DFT results

TlSbP2S6 in P2_1 by r²SCAN+rVV10 => K/μ 1.99, longitudinal speed of sound 3.01 km/s, transverse elastic wave velocity vt 1.65 km/s, average elastic wave velocity vm 1.84 km/s, T_Debye 190 K, theoretical minimum κL 0.42 W/mK
Cs4U3Mo3O20 in P1 by r²SCAN => K/μ 2.02, longitudinal speed of sound 3.07 km/s, transverse elastic wave velocity vt 1.67 km/s, average elastic wave velocity vm 1.87 km/s, T_Debye 208 K, theoretical minimum κL 0.50 W/mK
NH4NaPO3F·H2O in Pc by r²SCAN+rVV10 => K/μ 2.45, longitudinal speed of sound 5.25 km/s, transverse elastic wave velocity vt 2.70 km/s, average elastic wave velocity vm 3.02 km/s, T_Debye 429 K, theoretical minimum κL 1.3 W/mK
C9H10N4S2 in P-1 by r²SCAN+rVV10 => K/μ 2.30, longitudinal speed of sound 3.42 km/s, transverse elastic wave velocity vt 1.79 km/s, average elastic wave velocity vm 2.00 km/s, T_Debye 274 K, theoretical minimum κL 0.82 W/mK
SrZn13 in Fm-3c by r²SCAN (remark: metallic, and in good metals electrons carry most of the heat) => K/μ 1.47, longitudinal speed of sound 4.80 km/s, transverse elastic wave velocity vt 2.86 km/s, average elastic wave velocity vm 3.17 km/s, T_Debye 376 K, theoretical minimum κL 0.93 W/mK
Ga2CrV5 in I4/mmm by r²SCAN (remark: metallic, and in good metals electrons carry most of the heat) => K/μ 1.71, longitudinal speed of sound 6.43 km/s, transverse elastic wave velocity vt 3.69 km/s, average elastic wave velocity vm 4.09 km/s, T_Debye 514 K, theoretical minimum κL 1.4 W/mK
Sc3RhIr2 in P4/mmm by r²SCAN (remark: metallic, and in good metals electrons carry most of the heat) => K/μ 2.33, longitudinal speed of sound 5.07 km/s, transverse elastic wave velocity vt 2.65 km/s, average elastic wave velocity vm 2.97 km/s, T_Debye 346 K, theoretical minimum κL 0.89 W/mK
PrK2Cl5 in Pnma by r²SCAN+rVV10 => K/μ 1.75, longitudinal speed of sound 3.72 km/s, transverse elastic wave velocity vt 2.12 km/s, average elastic wave velocity vm 2.35 km/s, T_Debye 233 K, theoretical minimum κL 0.49 W/mK